rhombohedral AlTlNP in R3m, at a pressure of 3 GPa by DFT (PBE) → N(E_F) 0.372 states/eV per atom
TaVO5 in Pm, at 5 GPa by GW (G0W0@PBE) → calculated band gap E_g 1.9 eV
cubic HfO2 by MACE-MPA-0 (machine-learned potential) → structural energy difference relative to the Pbca form 64.93 meV atom⁻¹
trigonal Te in P3121 by DFT (LDA) → frequency of the lowest Γ-point optical mode (negative values denote imaginary frequencies) 73.99 cm^-1
TiN by BLYP → density of electronic states g(E) within roughly 0.2 eV on either side of the Fermi level 0.459 states/eV per atom, average v_F 6.567 10⁵ m/s, arithmetic mean of the Voigt and Reuss shear moduli 172.7 GPa, VRH-averaged elastic modulus E 424.5 GPa, elastic stiffness c11 517.2 GPa, elastic stiffness c12 132.7 GPa [experiment: shear modulus = 192 GPa (cubic), Young's modulus = 440 GPa, C11 = 625 GPa (cubic), C12 = 165 GPa (cubic)]
GeSSe, isolated sheet by DFT (PBE) → cell parameter a 3.535 Å, average nearest-neighbour interatomic distance 2.493 Å, separation of the outermost nuclei along the surface normal 2.913 Å
trigonal SiWN2 in P3m1 by PET-OMat-S (machine-learned potential) → arithmetic mean of the Voigt and Reuss shear moduli 155.6 GPa, VRH-averaged elastic modulus E 393.5 GPa, elastic stiffness c11 551.6 GPa, elastic stiffness c12 244.0 GPa, elastic stiffness c13 116.7 GPa, elastic stiffness c33 477.6 GPa
monoclinic KSbSe2 in P2/c, +4.5% axial strain in the [001] direction by HSE06@PBE → calculated band gap E_g 1.8 eV
SnTi5N8 in R-3m, on the lattice of SnGe5N8 by DFT (PBE) → effective mass of electrons 0.46 m_0
tetragonal Si2GeSn in P-4m2, -2% axial strain in the [001] direction by MACE-MPA-0 (machine-learned potential) → strain energy 1.918 meV atom⁻¹, uniaxial stress σ (positive in tension) -1.244 GPa
orthorhombic SnFe2V in Ama2 by MACE-MPA-0 (machine-learned potential) → E_form 0.0 eV atom⁻¹
PbZnSeTe in R3m by rVV10 → cell parameter a 4.344 Å, c-axis lattice parameter 24.32 Å, crystal density 6.005 g/cm3, average nearest-neighbour interatomic distance 2.739 Å
Sn5Se4Te in C2/m, at 0.5 GPa by CHGNet 0.3.0 (machine-learned potential) → volume per atom 28 Å³/atom
MoTe2, sheet by DFT (LDA) (remark: doubtful) → density of electronic states g(E) within roughly 0.2 eV on either side of the Fermi level 0.239 states/eV per atom
monoclinic CoCu2F5 in C2/c by DFT (r2SCAN) → magnetic moment per atom 0.5 Bohr magnetons per atom
Mg3SnSe2Te2 in Pmmm by PET-MAD-S 1.6 (machine-learned potential) → E_form -0.9 eV atom⁻¹
rhombohedral Ti4ZrN5 in R-3m by DFT (PBE) → density of electronic states g(E) within roughly 0.2 eV on either side of the Fermi level 0.426 states/eV per atom
orthorhombic Mo5B6 in Cmmm, +3% equibiaxial strain in (001) by DFT (PBEsol) → longest Mo–X distance (X = first-shell neighbor) 2.599 Å, relative change in the (001) interplanar spacing -2.046 %
monoclinic Ge4Sb2BrI in Cm by RPBE → calculated band gap E_g 0.0 eV
tetragonal VNaO2S in P4/mmm by WC (remark: doubtful) → density of electronic states g(E) within roughly 0.2 eV on either side of the Fermi level 0.109 states/eV per atom
trigonal Ga3InSe4 in P3m1, with the lattice vectors of InGa3S4 by hybrid DFT (HSE06) (remark: doubtful: the step to a band edge, which was taken from another method's bands, may not hold here) → calculated band gap E_g 1.4 eV
W3MoO12 in Pmm2, +1.6% biaxial strain in the (001) plane by DFT (PBEsol) → calculated band gap E_g 0.3 eV
MoReS4, sheet, -0.8% biaxial strain in its plane by optB88-vdW → work function Φ 4.8 eV
rhombohedral GaZn4AuOs2 in R-3m by PET-OMAD-S (machine-learned potential) → frequency of the lowest Γ-point optical mode (negative values denote imaginary frequencies) 47.51 cm^-1
La2RuAlO6 in Fm-3m by DFT (PBE) → magnetic moment per atom 0.1 Bohr magnetons per atom
tetragonal Al2NiTi in I4/mmm, +4.5% axial strain in the [001] direction by BLYP → density of electronic states g(E) within roughly 0.2 eV on either side of the Fermi level 0.905 states/eV per atom, average v_F 2.421 10⁵ m/s, electron spin polarization in an energy window around E_F 13.66 %, largest on-site spin moment 0.953 μ_B
tetragonal CdMgSe2 in I-42d by DFT (PBEsol) → crystal density 4.507 g/cm3, average nearest-neighbour interatomic distance 2.586 Å, cell parameter a 6.001 Å, c-axis lattice parameter 12.06 Å, avg. NN distance at the Se site (4 neighbors) 2.603 Å
cubic Si4Ge3C in P-43m by DFT (LDA) → arithmetic mean of the Voigt and Reuss shear moduli 67.08 GPa, VRH-averaged elastic modulus E 165.7 GPa, elastic stiffness c11 170.3 GPa, elastic stiffness c12 71.25 GPa, elastic stiffness c44 82.16 GPa
orthorhombic W3NbSe8 in Pmm2 by DFT (LDA) (remark: doubtful) → density of electronic states g(E) within roughly 0.4 eV on either side of the Fermi level 0.271 states/eV per atom
hexagonal Co5Ru3V2Ti2 in P63/mmc by DFT (PBE) → E_form -0.1 eV atom⁻¹
monoclinic NiPdSi2 in P21, -0.75% axial strain in the [001] direction by optB88-vdW → density of electronic states g(E) within roughly 0.2 eV on either side of the Fermi level 0.310 states/eV per atom
tetragonal SnRuPb2O6 in P4/mmm by DFT (PBEsol) → magnetic moment per atom 0.1 Bohr magnetons per atom